Computed values

1. tricobalt tetraselenide (Co3Se4) (space group C2/m): LDA density of states at the Fermi level 0.864 states/eV per atom, spin polarisation near the Fermi level -9.15 %, largest spin moment on one atom 0.118 μB
2. WGeSi, thin film exposing the (110) face, around 14 angstroms thick, outermost germanium swapped out for tin: r²SCAN density of states at the Fermi level 0.627 states/eV per atom